At the DFT-HSE06 level, near-interfacial V_O in an amorphous Al2O3/In3GaZn2O8 bilayer, both layers amorphous (5.2 Å into the amorphous Al2O3 from interface 2, at a site bonded to 3 Al) (remark: one site in one model; this method missed its lab check) shows a Fermi contact coupling of 27Al at the atom carrying the most spin, charge state +1 of 288.4 MHz. At the transition-state theory on r2SCAN+rVV10 level, the reaction [C2H5O]* + MoF6 → F* + [C2H5O]MoF5 at a full inhibitor layer of ethanol (bound by EtOH + OH* → C2H5O* + H2O; 5.4 per nm²), less one molecule per cell, on a-Al2O3 (7.2 OH/nm²) (1.11 nm² cell, gas at 10 Pa) (remark: not checked against measurements; from a constrained structure, not a true saddle; one patch of a glass that a learned potential made; the slab has a lower form; with estimated vibrations) shows an Arrhenius activation energy referenced to the adsorbed state at 400 °C of 0.35 eV, a log10 of the prefactor of the reaction from the adsorbed state in s⁻¹ at 400 °C of 13.2, a log k (base 10, k in s⁻¹) for the surface reaction from the adsorbed state at 400 °C of 10.6, a log10 of the reverse rate constant in s⁻¹ at 400 °C of 4.2 and a log10 of the reaction probability per impingement at T = 400 °C of -1.9. According to DFT-r2SCAN, the Ge self-interstitial (Ge_i) in zinc-blende Si0.5Ge0.5 (an ordered alloy, in its lowest form at each charge) (remark: the same atoms are lower as another defect; not checked against measurements) has an algebraically smallest eigenvalue of P_ij, the elastic dipole tensor, in the 0 charge state (positive if the crystal expands) of 5.3 eV, a P_2 (q = 0), elastic dipole tensor eigenvalue with P_1 ≤ P_2 ≤ P_3 (positive for expansion) of 7.4 eV and a highest principal component of the elastic dipole tensor, P_max (charge state 0, positive for expansion of the host) of 15.7 eV. At the harmonic transition-state theory on r2SCAN+rVV10//rev-vdW-DF2 level, the reaction AlH3F* → AlH2F* + H* on Al/Ir-terminated IrAl(110) (remark: the same calculation in rev-vdW-DF2 missed its lab check on barriers; the barrier may be too low, as DFT didn't follow the whole path) shows a log10 of the forward rate coefficient in s⁻¹ at 200 °C of 11.4, a log10 of the forward rate coefficient in s⁻¹ at 300 °C of 11.7 and a log10 of the forward rate coefficient in s⁻¹ at 400 °C of 12.0.